Calculated properties

| crystal | space group | system | functional | remark | result |
|---|---|---|---|---|---|
| pristine Mo(110) slab | - | band of the Ga-C stretch of CH3 bonded to Ga and Mo (one mode per cell) at the reacting site after the step GaMe3 → GaMe2* + Me*, lateral cell size 1.1 nm² | DFT (PBEsol) | not checked against measurements; the product may have lower forms | integrated IR absorption intensity per cell, polarised along the surface normal 1.1 km/mol |
| p(2×2)-reconstructed clean Si(100) with buckled dimers | - | one impact of a neutral 25 eV Ar atom, incident at 75° from the normal, on a line that passes 0.90 Å from Si at the top and 1.96 Å from Si 0.7 Å below the top, slab at 0 K | r2SCAN molecular dynamics | not checked against measurements; one trajectory, not a mean | number of the slab's bonds left broken between the atoms that remain, after relaxing 0.00 |
| initially bare tetragonal SrTiO3(001), TiO2-ended, after replacing 9.9 O per nm² by 2 F each | - | reaction O(surface) + F2(g) → 2 F(surface) + 1/2 O2(g), 1.21 nm² cell | rev-vdW-DF2//r2SCAN+rVV10 | not checked against measurements; a rebuilt layer, which a real surface needn't reach; the slab may be too thin | mean ΔE$_{rxn}$ from zero up to this coverage -4.95 eV |
| β-Si$_{3}$N$_{4}$(0001) with surface densities of 6.0 nm⁻² for NH$_{2}$ and 6.0 nm⁻² for NH | - | band of the C-O stretch of CO bonded to Ru (the lower in wavenumber of 2 such; one mode per cell) at the reacting site after the step Ru(dmbd)(CO)3 → Ru(dmbd)(CO)2* + CO (dmbd = 2,3-dimethylbutadiene), lateral cell size 1.5 nm² | r2SCAN+rVV10 | such values missed their lab check in r2SCAN+rVV10; the product may have lower forms | band position (harmonic approximation) 1947 cm^-1; ν̃_harm with H replaced by ²H 1946 cm^-1 |
| pristine (111) facet of Rh | - | ordered monolayer of the phosphonic acid C2H7O3P (R-PO(OH)2 → RPO3H* + ½ H2, R = ethyl), areal density 3.22 nm⁻², 1-molecule supercell | BEEF-vdW on rev-vdW-DF2 geometries | not checked against measurements | grafting energy per molecule from the vapour onto the ungrafted surface (favourable when negative) -1.10 eV; work function of the bare surface 5.37 eV |
| rutile TiO$_{2}$ | P4$_{2}$/mnm, No. 136 | substitutional chromium on the titanium site ($\mathrm{Cr_{Ti}}$), charge +1, spin 1/2, about C1 symmetry, nucleus: Ti with 6 O at 1.92 to 2.00 Å, 2.96 Å from the atom with the most spin | r2SCAN on HSE06 geometries | - | Voronoi atomic spin population ρ 0.007 electrons |
| near-interface N dangling bond back-bonded to two Ga and one Al for Si$_{3}$N$_{4}$ on polar Al$_{0.25}$Ga$_{0.75}$N faces | - | 0.8 Å into the Al0.25Ga0.75N from interface 2, the N face, (000-1), of Al0.25Ga0.75N against Si3N4, total charge 0, reaction: N• + H2 → N-H + H | DFT (r2SCAN) | one path at one site in one model; not checked against measurements | reaction energy from isolated reactants to isolated products -0.14 eV |
| a bilayer of WSiGeN4 (N-Ge-N-W-N-Si-N from the bottom) on MoSi2N4 in AbBcBbA AbBcBbA stacking | - | sites lettered from the bottom, anions in capitals, strained to a common lattice | HSE06-D3(BJ) on r2SCAN+rVV10 geometries | not checked against measurements; sensitive to the layer spacing, which this method didn't relax | energy vs. the AbBcBbA BcCaCcB stacking 96.51 meV per unit cell |
| plasma-free, thermal ALD of MnP-type RhSi on its own Si-terminated (011) face (indexed with b < a < c), dosing [RhCl(CO)$_{2}$]2 before SiH$_{3}$Cl | - | doses: 10 Pa for 2 s then 100 Pa for 10 s, with 5 s purges | a mean-field microkinetic model on optB88-vdW//rev-vdW-DF2 (worse than guessing on published processes) | this model missed its lab check; growth from the precursor alone may be false; the model has no sink for the precursor's carbon, so any that stays limits growth; some by-products' volatility is assumed; saturation is unsure, as dense layers rebuild the surface; self-limited growth; the deposit may be partly another silicide or the metal | net Rh GPC at 200 °C 7.2 atoms/nm²; net Si GPC at 200 °C 9.7 atoms/nm² |
| Ge(100)-(2×1), with one I on each dimer atom | - | etch step (*Ge)2(*GeI)GeI + H2O(g) → (*Ge)2(*GeI)Ge(OH) + HI(g) (H2O replacing I), 1.28 nm² cell | HSE06-D3(BJ)//r2SCAN+rVV10 with a CCSD(T) cluster correction | r2SCAN+rVV10 missed its lab check on barriers | intrinsic activation barrier (referenced to the adsorbed reactants) 1.36 eV; energy of the transition state with respect to the infinitely separated reactants 1.11 eV; ΔE‡_rev (adsorbed products → TS) 0.64 eV; overall activation energy (maximum energy rise from any state to any later state, desorption included) 1.36 eV |
| a-Ga-Zn-O (cation ratio Ga:Zn = 1:5) | - | O atom (neighbours Zn at 1.95 Å (which has 4 O), Zn at 1.95 Å (4 O), Zn at 1.96 Å (4 O), Zn at 2.05 Å (4 O)), non-defective cell, melt-quench realization 4, spectrum broadened by 1 eV, photon energies calibrated using the experimental ZnO peak | r2SCAN with a full core hole | such values missed their lab check; a learned potential made the glass | O K-edge absorption onset at a cross section of 0.25 Mb 532.34 eV; center of gravity of the O K-edge absorption from 528 to 548 eV 538.47 eV; 1st peak energy in O K-XANES (of 2 peaks) 536.3 eV; energy of the 2nd of 2 maxima in the oxygen K-edge X-ray absorption spectrum 538.2 eV |
| polar orthorhombic (Pca21) HfO2 with Gd on 6.25% of the cation sites and compensating vacancies on 1.56% of the O sites | - | (001) film at -3% biaxial strain, one quasi-random Hf30Gd2O63 cell, uniform polarization reversal with oxygen crossing the cation planes, through Pbcm | r2SCAN+rVV10 | 4f levels left out | V/N$_{cation}$ at the transition state 32.17 Å^3; calculated E$_{gap}$ (at the transition state) 3.67 eV |
| In-Ga-Zn oxide (amorphous, 2:3:1 metal atomic ratio) | - | O atom (bonded to 1 In, 1 Ga and 1 Zn; to 2 In, 1 Ga and 1 Zn without the defect; 3.28 Å from the defect) at an O vacancy (charge 0; the missing O was bonded to 2 In and 2 Ga; nearest metals Ga at 1.7 Å, In at 1.9 Å, Ga at 2.6 Å, In at 2.7 Å and Ga at 3.6 Å) | HSE06 on r2SCAN geometries | such values missed their lab check; a learned potential made the glass | ¹⁷O quadrupole coupling C_Q (eQV_zz/h) 3.79 MHz |
| near-interface H interstitial in SiO$_{2}$/Si(110) | - | position 3.0 Å into a-SiO$_{2}$ from interface 2, 1 O nearest neighbours at charge +1, 1 Si nearest neighbours at charge -1, E$_{F}$ at the top of the Si valence band, chemical potential set by H$_{2}$ molecules | HISS | one site in one model; its depth differs with its charge; not checked against measurements | defect formation energy E$_{f}$ for q = -1 3.33 eV |
| parallel bilayer of GaSe-type AlSe on ZrS2 sliding from AbC AbbA to AbC BccB stacking | - | anion positions in capital letters, lowest plane first, strained to remove the lattice mismatch | HSE06-D3(BJ) on r2SCAN+rVV10 geometries | not checked against measurements | Δ(V$_{vac}$,top − V$_{vac}$,bottom) -13.0 mV; magnitude of ΔP_2D/2 on switching (out-of-plane dipole per unit area) 0.058 pC/m |
| breakdown of COOH already adsorbed on iridium (100) into CO* and OH* | - | - | harmonic transition-state theory on RPBE//rev-vdW-DF2 | - | decadic logarithm of the forward rate coefficient in s⁻¹ at 200 °C 8.5; decadic logarithm of the forward rate coefficient in s⁻¹ at 300 °C 9.4; decadic logarithm of the forward rate coefficient in s⁻¹ at 400 °C 10.1; common logarithm of the rate constant of the back reaction in s⁻¹ per site, at 300 °C and unit coverages 2.0 |
| In-Ga-Zn oxide (amorphous, 1:4:1 metal atomic ratio) | - | In atom (bonded to 6 O at 2.05 to 2.40 Å), defect-free, melt-quenched sample 5 | r2SCAN with semicore states | such values missed their lab check, which had only other elements; a learned potential made the glass | C_Q (e²qQ/h) of ¹¹⁵In -299 MHz |
| a shorted capacitor of polar (Pca21) Hf0.5Zr0.5O2 (001) between Ti(0001) electrodes | - | 8 cation planes thick, ordered alloy, hcp Ti strained to fit the film, abrupt single-domain model, polarization counted from cubic fluorite, polarized from bottom to top, with one O moved from the film's outermost layer into the electrode at the top interface, one per 79 Å², neutral cell | RPBE on r2SCAN+rVV10 geometries | the same calculation in r2SCAN+rVV10 missed its lab check; the film became distorted at an interface | energy to transfer that O atom into the electrode -0.40 eV |
| amorphous HfO2 with 6.7 OH per nm² | - | N atom (in a molecule with no bond to the surface; bonded to H and 2 Si; accepting an H bond from O, donating an H bond to O) of intact adsorbed SiMe3(NHSiMe3), coverage 0.84 per nm² | HSE06 ΔSCF on r2SCAN+rVV10 geometries | not checked against measurements; one small patch, and a learned potential made the glass | core-level N 1s binding-energy shift relative to N bonded to H and 2 Si in gaseous SiMe3(NHSiMe3) -0.47 eV |
| CHF$_{3}$/hexagonal La$_{2}$O$_{3}$(0001) (clean) | - | non-dissociative adsorption, θ = 0.83 nm⁻² | r2SCAN+rVV10 | - | E$_{def}$,surf 0.02 eV; energy cost of distorting the adsorbate from its free geometry to its adsorbed geometry 0.01 eV; interaction energy of adsorbate and substrate frozen in their adsorbed geometries -0.42 eV; non-local dispersion part of the adsorption energy -0.17 eV; change in vibrational zero-point energy (ZPE) due to adsorption 0.02 eV; highest harmonic wavenumber of the adsorbate 3157 cm^-1 |
| freestanding ZrO$_{2}$ membrane with (001) faces and 6 cation layers, derived from the centrosymmetric Pbcn polymorph | - | indexing cell 5.0 Å × 5.6 Å × 5.2 Å, H$_{2}$O uptake of 1 per 28 Å² per side | HSE06 on r2SCAN+rVV10 geometries | the same calculation in r2SCAN+rVV10 missed its lab check; the Pbcn crystal isn't quite a minimum; it may have no barrier to the lower form; only metastable | specific surface energy (mean of both faces, relative to the crystal and free H2O at 0 K) 0.68 J/m^2 |
| a-Ga-Zn-O (cation ratio Ga:Zn = 2:1) | - | Ga atom (with a share of the trapped electrons; neighbours O at 1.90, 1.90, 2.23 and 2.30 Å; nearest metal Ga at 2.62 Å; 1.48 Å from the defect) at an O vacancy (charge 0; the missing O was bonded to 2 Ga and 1 Zn; nearest metals Ga at 1.5 Å, Ga at 1.5 Å, Zn at 2.3 Å, Ga at 2.9 Å and Ga at 3.3 Å) | LAK ΔSCF on r2SCAN geometries | not checked against measurements; a learned potential made the glass | Ga 2p core-level binding energy shift relative to the Ga average in the defect-free film 0.14 eV |
| a-In-Zn-O (cation ratio In:Zn = 2:1) | - | O atom (bonded to 3 In and 1 Zn; 3.97 Å from the defect) at an O vacancy holding one H (charge -1; as H on metal; the missing O was bonded to 3 In; nearest metals In at 1.8 Å, In at 2.1 Å, In at 2.7 Å, In at 3.5 Å and In at 3.6 Å) | LAK on r2SCAN geometries | such values missed their lab check; a learned potential made the glass; it may ionize in a larger cell; metals trap two of the electrons, and in HSE06 such forms are almost never as stable as charge +1 | ¹⁷O quadrupole coupling C_Q (eQV_zz/h) 1.34 MHz |
| hydrogen-covered AlN(0001) | - | reaction Ga(C2H5)3(g) + H* → Ga(C2H5)2* + C2H6(g) (exchange with a surface group; the molecule's C atom bonds to the surface group's H atom, and the rest of the molecule stays on the surface) at a surface Al atom, 75% H coverage of the top-layer atoms, lateral cell area 1.00 nm² | r2SCAN+rVV10 | the saddle covers only a later part of the step | zero-point vibrational energy correction to E$_{a}$, relative to an intermediate -0.13 eV; ZPE correction to the transition state energy, referenced to the separated reactants -0.08 eV |
| In-Ga-Zn oxide (amorphous, 3:1:1 metal atomic ratio) | - | O atom (bonded to 3 In; 3.43 Å from the defect) at interstitial H (charge -1; as a hydroxyl; nearest metals In at 2.4 Å, In at 2.7 Å, In at 2.7 Å, In at 3.0 Å and Ga at 3.2 Å) | DFT (r2SCAN) | not checked against measurements; a learned potential made the glass; the structure isn't a minimum in HSE06; it may ionize in a larger cell; metals trap two of the electrons, and in HSE06 such forms are almost never as stable as charge +1; without the cell's charged background, about 0.2 eV higher per unit of positive charge; with the core hole its sign may differ | O 1s binding energy shift in the initial-state approximation, relative to the O mean in the pristine film 0.12 eV; O 1s binding energy shift in the initial-state approximation, relative to the same atom without the defect 0.05 eV |
| a Ga vacancy with added 2 H near the interface of pseudomorphic Al0.25Ga0.75N on GaN(0001) | - | 4.2 Å into the Al0.25Ga0.75N from interface 1, the Ga face, (0001), of GaN against Al0.25Ga0.75N | hybrid DFT (HSE06) | one site in one model; the defect moves or rebonds away from this site; a broken-symmetry spin state; not checked against measurements | energy gained on binding 2 isolated hydrogen atoms, Fermi level at the VBM of GaN 7.66 eV |
| a-Ga-Zn-O (cation ratio Ga:Zn = 1:2) | - | Ga atom (neighbours O at 1.82, 1.88 and 1.88 Å; H at 1.59 Å; nearest metal Zn at 2.82 Å; 1.59 Å from the defect) at interstitial H (charge -1; as H on metal; nearest metals Ga at 1.6 Å, Zn at 1.7 Å, Zn at 2.8 Å, Ga at 3.1 Å and Zn at 3.4 Å) | DFT (r2SCAN) | such values missed their lab check; a learned potential made the glass; usually not the lowest form at this charge; includes a lasting rearrangement of the glass | nuclear quadrupole coupling constant C_Q of ⁷¹Ga 9.5 MHz; η (EFG) 0.35 |
| SiO$_{2}$(101) (α-cristobalite, single SiOH: 4.9 nm⁻²) | - | C atom (in a molecule with no bond to the surface; bonded to 2 H, N and C; one of 4 alike) of intact adsorbed Zr(NEtMe)4, θ = 0.61 nm⁻² | r2SCAN ΔSCF on r2SCAN+rVV10 geometries | its lab check passed, but had no case like this; at best metastable, as a reacted form is lower | BE(C 1s) relative to E$_{vac}$ of the surface prior to adsorption (single-line experimental calibration) 290.95 eV |
| theta-Al$_{2}$O$_{3}$ | - | oxygen divacancy ($\mathrm{Vac_{O}}$–$\mathrm{Vac_{O}}$), charge +1, spin 1/2, on the O site with 3 Al at a mean 1.83 Å and the O site with 3 Al at a mean 1.79 Å, about C1 symmetry, nucleus: O with 3 Al at 1.76 to 1.84 Å, 3.47 Å from the atom with the most spin | DD-PBE0 on HSE06 geometries | this charge is never the stable one | isotropic ¹⁷O HFCC -16.0 MHz; A$_{dip}$(¹⁷O) (A∥ = A$_{iso}$ + 2A_dip) -2.57 MHz; ¹⁷O NQCC 4.26 MHz; Voronoi atomic spin population ρ 0.024 electrons |
| antimony-doped silicon cluster model SiF$_{3}$–SbH$_{2}$ undergoing Si–Sb bond cleavage by HF$_{2}$⁻ (aq) | - | 3 extra explicit H2O, [etchant] = 1 M, associative pathway | LC-ωPBE-D3(BJ)/SMD//B3LYP-D4 | this method missed its lab check; the change with temperature is unreliable | log10 of the Eyring rate constant per bond (s⁻¹) at 80 °C and 1 M etchant 6.7 |
| In-Ga-Zn oxide (amorphous, 10:1:1 metal atomic ratio) | - | O atom (bonded to 3 In and 1 Ga; 3.76 Å from the defect) at an O vacancy (charge 0; the missing O was bonded to 4 In; nearest metals In at 1.4 Å, In at 2.1 Å, In at 2.2 Å, In at 2.5 Å and In at 3.8 Å) | DFT (r2SCAN) | such values missed their lab check; a learned potential made the glass; it may ionize in a larger cell | ¹⁷O quadrupole coupling C_Q (eQV_zz/h) -2.20 MHz; η (EFG) 0.55 |
| a rearranged form of bare C54-TiSi2(001), after adsorbing 7.7 S per nm² | - | 1.57 nm² cell | r2SCAN+rVV10 | a rebuilt layer, which a real surface needn't reach; from a provisional projection | bond-averaged ICOHP before surface treatment for the retained back bonds to silicon of a raised surface titanium atom binding 5 added S -2.27 eV; mean ICOHP after surface treatment for the intact titanium–silicon back bonds of a lifted surface Ti attached to 5 added S -1.02 eV |